Simulation summary

Crystal & Symmetry & Theory & Remark & Largest local moment [μB] & Magnetization [T] & Energy of the lowest non-ferromagnetic order relative to the ferromagnetic state [meV per magnetic atom] \\
\hline
vanadium oxydifluoride (VOF2) & Cc, No. 9 & r²SCAN+U & the magnetic order is undecided & 0.78 & 0.24 & 0.0 \\
Li2FeNbO6 & R3, No. 146 & PBE & - & 1.99 & 0.00 & -6.6 \\